Q: What does r2SCAN+rVV10 give for B20 PtAl in P213?
A: The cell volume per atom is 14.4 Å3/atom.

Q: What does PET-OMat-S+D3(BJ) (machine-learned potential) give for Ga₅Al₃TeSe₇ in P3m1, no. 156 (-1.5% biaxial strain parallel to (0001))?
A: The cell volume per atom is 24.6 Å3/atom.